DFT results

crystal; symmetry; case; theory; remark; result
orthorhombic Sb2Se3; Pnma; B on Sb's site, on the 4c site with 6 Se neighbours at a mean 2.95 Å; r²SCAN+rVV10; -; "Q_Bader(B), q = 0 0.91 e; Q_Bader(B), q = -2 0.92 e"
rutile (titanium(IV) oxide); -; B at an interstitial site; r²SCAN; -; Q_Bader(B), q = +3 2.42 e
rhombohedral Sb2Te3; R-3m; interstitial B; r²SCAN+rVV10; -; "Q_Bader(B), q = +3 0.05 e; Q_Bader(B), q = +1 -0.10 e; Q_Bader(B), q = -1 -0.48 e"
β-gallium sesquioxide; C2/m; B incorporated on the Ga sublattice, 4i Wyckoff site, 4 O neighbours, mean distance 1.85 Å; r²SCAN; -; Q_Bader(B), q = 0 2.42 e
Si2ON2; Cmc21; B on O's site; r²SCAN; -; "Q_Bader(B), q = +3 2.25 e; Q_Bader(B), q = +1 -0.57 e; Q_Bader(B), q = 0 -1.38 e; Q_Bader(B), q = -1 -1.89 e; Q_Bader(B), q = -2 -2.27 e"
orthorhombic silicon carbodiimide nitride (Si2CN4); Aea2; B incorporated on the Si sublattice; r²SCAN; -; Q_Bader(B), q = -1 2.32 e
zinc-blende GeSi; -; B incorporated on the Si sublattice; r²SCAN; -; Q_Bader(B), q = -1 -0.31 e
diamond-cubic Ge; Fd-3m; interstitial B; r²SCAN; -; "Q_Bader(B), q = 0 -0.49 e; Q_Bader(B), q = -1 -0.51 e"
tetragonal zirconium(IV) oxide (ZrO2); P42/nmc; B incorporated on the Zr sublattice; r²SCAN; -; "Q_Bader(B), q = +3 2.41 e; Q_Bader(B), q = -1 2.41 e"
zinc-blende indium monophosphide; -; B incorporated on the P sublattice; r²SCAN+rVV10; this charge state isn't settled; Q_Bader(B), q = 0 -0.74 e
2H-molybdenum(IV) selenide; P63/mmc; B incorporated on the Mo sublattice; r²SCAN+rVV10; this charge state isn't settled; "Q_Bader(B), q = 0 0.78 e; Q_Bader(B), q = -1 0.81 e"
wurtzite gallium mononitride; P63mc; B at an interstitial site; r²SCAN; -; "Q_Bader(B), q = +3 2.20 e; Q_Bader(B), q = +1 0.91 e; Q_Bader(B), q = 0 0.55 e; Q_Bader(B), q = -1 0.38 e"
cubic In4AsP3; P-43m; B incorporated on the P sublattice, chemically ordered alloy; r²SCAN+rVV10; -; "Q_Bader(B), q = -1 -0.77 e; Q_Bader(B), q = -2 -0.80 e"
monoclinic hafnium zirconate (HfZrO4); P21; B incorporated on the Zr sublattice, chemically ordered alloy; r²SCAN; -; "Q_Bader(B), q = +3 2.43 e; Q_Bader(B), q = -1 2.41 e"
indium monoantimonide-I; -; B incorporated on the In sublattice; r²SCAN+rVV10; -; Q_Bader(B), q = 0 -0.29 e
monoclinic tungstia (WO3); P21/c; B at an interstitial site; r²SCAN; -; Q_Bader(B), q = +3 2.43 e
2H-tungsten(IV) sulfide; P63/mmc; B at an interstitial site; r²SCAN+rVV10; -; "Q_Bader(B), q = +1 0.61 e; Q_Bader(B), q = 0 0.36 e; Q_Bader(B), q = -1 0.32 e"
cassiterite (tin(IV) oxide); -; B incorporated on the Sn sublattice; r²SCAN; -; "Q_Bader(B), q = +3 2.42 e; Q_Bader(B), q = +2 2.43 e; Q_Bader(B), q = -1 2.43 e"
B3 aluminium antimonide; -; B incorporated on the Sb sublattice; r²SCAN+rVV10; -; Q_Bader(B), q = -2 -2.85 e
LiNbO3-type lithium metatantalate; -; B incorporated on the Li sublattice; r²SCAN; this charge state isn't settled; "Q_Bader(B), q = +2 2.42 e; Q_Bader(B), q = 0 1.71 e"
zinc-blende aluminum monophosphide; -; B incorporated on the P sublattice; r²SCAN; this charge state isn't settled; Q_Bader(B), q = 0 -2.26 e
ferroelectric orthorhombic hafnium(IV) oxide; -; B at an interstitial site; r²SCAN; -; "Q_Bader(B), q = +3 2.40 e; Q_Bader(B), q = +1 1.33 e; Q_Bader(B), q = -1 0.24 e"
alpha-tin(II) oxide; P4/nmm; B at an interstitial site; r²SCAN+rVV10; -; Q_Bader(B), q = +1 1.42 e
corundum (aluminum(III) oxide); -; B incorporated on the O sublattice; r²SCAN; -; "Q_Bader(B), q = +5 2.41 e; Q_Bader(B), q = +3 0.81 e; Q_Bader(B), q = +2 0.07 e; Q_Bader(B), q = +1 -0.74 e; Q_Bader(B), q = 0 -1.64 e; Q_Bader(B), q = -1 -2.26 e"
alpha-germanium(II) telluride; R3m; B at an interstitial site; r²SCAN+rVV10; this charge state isn't settled; "Q_Bader(B), q = +3 -0.06 e; Q_Bader(B), q = 0 -0.37 e; Q_Bader(B), q = -2 -0.50 e; Q_Bader(B), q = -3 -0.55 e"
cubic indium monoarsenide; F-43m; B incorporated on the In sublattice; r²SCAN+rVV10; -; Q_Bader(B), q = 0 0.24 e
monoclinic diarsenic triselenide (As2Se3); C2/m; B incorporated on the As sublattice, 4i Wyckoff site, 6 Se neighbours, mean distance 2.69 Å; r²SCAN+rVV10; -; "Q_Bader(B), q = 0 0.78 e; Q_Bader(B), q = -2 0.74 e"
clean GaN(000-1)-2×2 with Ga adatoms; -; neutral B atom on Ga's site, 1.05 nm² cell; r²SCAN+rVV10; -; "Bader charge of the B atom (in an adatom's place) 2.17 e; Bader charge of the B atom (in the second atomic layer) 2.20 e; Bader charge of the B atom (in the fourth atomic layer) 2.21 e; Bader charge of the B atom (in the sixth atomic layer) 2.19 e"
Ge4Se3S; P-1; B on Se's site, an ordered alloy, on the 2i site with 3 Ge neighbours at a mean 2.56 Å; r²SCAN+rVV10; this charge state isn't settled; "Q_Bader(B), q = +3 0.03 e; Q_Bader(B), q = +1 -0.20 e; Q_Bader(B), q = -1 -0.58 e; Q_Bader(B), q = -3 -0.74 e"
tetragonal BaTiO3; P4mm; B on O's site, on the 1b site with 2 Ti neighbours at a mean 2.05 Å; r²SCAN; "the perfect host is probably unstable at 0 K; this charge state isn't settled"; "Q_Bader(B), q = +5 2.37 e; Q_Bader(B), q = -2 -1.15 e; Q_Bader(B), q = -3 -1.27 e"
alpha-Si3N4; P31c; B on Si's site, on the 6c site with 4 N neighbours at a mean 1.73 Å; r²SCAN; -; Q_Bader(B), q = -1 2.28 e
Ti3AlC(001)/m-HfO2(001)/Ti3AlC(001) stack with an interstitial B; -; defect density = 7.5×10¹³ cm⁻², located in the electrode's outer plane at interface 1; HSE06; "one site in one model; run without spin"; net Bader charge of the B atom -2.63 e